First-principles data

Fe6Si2B in P-62m by r2SCAN => modulus of rigidity 105 GPa, Young's modulus 270 GPa
magnesium titanium nitride MgTi4N5 in I4/m by r2SCAN => volume per atom 9.5 Å³/atom